Computed values

At the HSE06 level, a Si vacancy near the interface of Si2N2O on Si(001) (2.3 Å into the Si from interface 1, at a site bonded to 4 Si) (remark: one site in one model; a nearby site is lower; a lower state of another sort isn't counted; includes a wider rearrangement of the stack; this method missed its lab check; includes rebonding) shows an unrelaxed charge transition level (+1 → 0, initial-state geometry) with respect to the valence band top of Si of 1.03 eV, a relaxation energy after the vertical transition from charge +1 to 0 of 0.39 eV, an unrelaxed charge transition level (0 → +1, initial-state geometry) with respect to the valence band top of Si of 0.16 eV, a relaxation energy after the vertical transition from charge 0 to +1 of 0.48 eV and an offset ΔQ of the potential energy minima in the configuration coordinate diagram, +1/0 of 10.1 amu^½ Å.
According to HSE06, interstitial H near the interface of SiO2 on Si(110) (3.0 Å into the amorphous SiO2 from interface 2, bonded to 1 O at charge +1, bonded to 1 Si at charge -1) (remark: one site in one model; one charge is only metastable; its rebonding leaves an atom further out short of a bond; the H stays a proton, with its electrons on the stack's own atoms; this method missed its lab check; includes rebonding) has an unrelaxed charge transition level (0 → +1, initial-state geometry) with respect to the valence band top of Si of 0.29 eV, a relaxation energy after the vertical transition from charge 0 to +1 of 1.19 eV and an offset ΔQ of the potential energy minima in the configuration coordinate diagram, +1/0 of 11.5 amu^½ Å.